Calculated properties

With r²SCAN+SOC, we obtain for a neutral V(C) center (next to 1 Mo, 2 Ti and 3 Zr) in Zr2TiMoC4 (C2/m, #12) (32-atom cell, from the pure elements) (remark: doubtful: it includes the strain energy of another functional's geometry) a defect formation energy of 0.49 eV. With PBEsol+D3(BJ), we obtain for a neutral Se(Sn) center (next to 5 S and 1 Se) in a sheet of Sn3S4Se2 (27-atom cell, from the pure elements) (remark: doubtful: it includes the strain energy of another functional's geometry) a defect formation energy of 2.10 eV. Calculations on a neutral v(Mn) center in V6MnIn (Pm-3, #200) (32-atom cell, from the pure elements) with DFT-r2SCAN yield a defect formation energy of 2.99 eV. With DFT-HSE06, we obtain for a neutral V(Se) center in a sheet of Mo2SSeTe2 (36-atom cell, from the pure elements) a defect formation energy of 3.02 eV. Calculations on a neutral B(i) center in Zr2PdAu3 (P4mm, #99) (24-atom cell, from the pure elements) with DFT-r2SCAN yield a defect formation energy of 0.68 eV. With DFT-HSE06, we obtain for a neutral C interstitial in Hf4ZrCN4 (I4mm) (50-atom cell, from the pure elements) (remark: doubtful: it includes the strain energy of another functional's geometry) a defect formation energy of 4.11 eV. With DFT-PBEsol, we obtain for a neutral Sn vacancy in a sheet of MnSnS4 (36-atom cell, from the pure elements) a defect formation energy of 2.43 eV. Calculations on a neutral V(N) center (site 3 of 4) in ordered Sc0.875Al0.125N (Pmmm, #47) (32-atom cell, from the pure elements) with DFT-HSE06 (remark: doubtful: it includes the strain energy of another functional's geometry) yield a defect formation energy of 3.98 eV. Calculations on a neutral V(Ag) center (next to 2 Ag, 6 Hf and 3 Zn) in HfAgZn (P-62m, #189) (27-atom cell, from the pure elements) with DFT-HSE06 (remark: doubtful: it includes the strain energy of another functional's geometry) yield a defect formation energy of 1.35 eV. Calculations on a neutral Xe(i) center in LaBi2O4I (P4/mmm, #123) (32-atom cell, from the pure elements) with DFT-HSE06 (remark: doubtful: it includes the strain energy of another functional's geometry) yield a defect formation energy of 6.00 eV. With DFT-HSE06, we obtain for a neutral Al-on-Ni antisite in MgPtNiAl (F-43m) (32-atom cell, from the pure elements) (remark: doubtful: it includes the strain energy of another functional's geometry) a defect formation energy of 0.74 eV. Calculations on a neutral P(Hg) center in HgP2 (P-3m1, #164) (27-atom cell, P-rich) with DFT (LDA) (remark: doubtful: it includes the strain energy of another functional's geometry) yield a defect formation energy of 1.40 eV. With DFT-HSE06, we obtain for a neutral Al(Pt) center in LaPtPdAl2 (P4/nmm, #129) (30-atom cell, from the pure elements) (remark: doubtful: it includes the strain energy of another functional's geometry) a defect formation energy of 1.95 eV. With DFT-r2SCAN, we obtain for a neutral V(Fr) center in FrGaP (Immm, #71) (30-atom cell, from the pure elements) a defect formation energy of 1.67 eV. Calculations on a neutral La-on-Ba antisite (site 2 of 2) in Ba3LaSn2O9 (P-3m1) (30-atom cell, from the pure elements) with SevenNet-0 (machine-learned potential) yield a defect formation energy of -2.16 eV. With DFT-PBEsol, we obtain for a neutral O(i) center in MgLa2Pd2 (P4/mbm, #127) (30-atom cell, from the pure elements) a defect formation energy of -4.88 eV.